DFT results

orthorhombic SrCaAu<sub>3</sub> [Cmcm, no. 63] was studied in r²SCAN, where its N(E<sub>F</sub>) equals 0.38 per eV per atom.
orthorhombic La<sub>2</sub>PtAg<sub>3</sub> [Pmm2, no. 25] was studied in r²SCAN, where its N(E<sub>F</sub>) equals 0.75 per eV per atom.
monoclinic Mn<sub>6</sub>Ga<sub>5</sub> [C2/m, no. 12] was studied in r²SCAN, where its N(E<sub>F</sub>) equals 0.53 per eV per atom.
Within r²SCAN, tetragonal Ca<sub>2</sub>Ir<sub>4</sub>GaSi<sub>3</sub> [P-4m2, no. 115] is found to have a N(E<sub>F</sub>) of 0.37 per eV per atom.
monoclinic HfZrC [C2/m, no. 12] was studied in r²SCAN, where its N(E<sub>F</sub>) equals 0.58 per eV per atom.
In3ZrSe6 [P21/m] was studied in r2SCAN+rVV10, where its N(E<sub>F</sub>) equals 0.22 per eV per atom.
tetragonal HfZrNi<sub>2</sub>Cu<sub>2</sub>Al<sub>2</sub> [P-4m2, no. 115] was studied in r²SCAN, where its N(E<sub>F</sub>) equals 0.39 per eV per atom.
hexagonal La<sub>2</sub>Mn<sub>12</sub>P<sub>7</sub> [P-6, no. 174] was studied in r²SCAN, where its N(E<sub>F</sub>) equals 0.55 per eV per atom.
Within r²SCAN, monoclinic BaCuUS<sub>4</sub> [P2<sub>1</sub>/m, no. 11] is found to have a N(E<sub>F</sub>) of 0.13 per eV per atom.
Within r2SCAN+rVV10, monoclinic Mg<sub>2</sub>In<sub>5</sub>Bi<sub>5</sub> [C2/m, no. 12] is found to have a N(E<sub>F</sub>) of 0.32 per eV per atom.
orthorhombic Ni<sub>6</sub>Zn<sub>5</sub>Si [Immm, no. 71] was studied in r²SCAN, where its N(E<sub>F</sub>) equals 0.37 per eV per atom.
Within r2SCAN+rVV10, Sr2AgAu4Sb3 [P-4m2] is found to have a N(E<sub>F</sub>) of 0.32 per eV per atom.